DFT results

formula  symmetry  system  method  result
MoSi$_{6}$TaTi  P2, #3  -  PBEsol  volume per atom 13.8 Å3/atom
InSe  P6$_{3}$/mmc, #194  from an initial WZ structure  PBE+D3(BJ)  density of states N(E) averaged over approximately E$_{F}$ ± 0.2 eV 0.504 states/eV per atom; mean Fermi speed 6.042 10⁵ m/s; c$_{11}$ 35.28 GPa; c$_{12}$ 51.39 GPa; c$_{13}$ 23.32 GPa; c$_{33}$ 103.5 GPa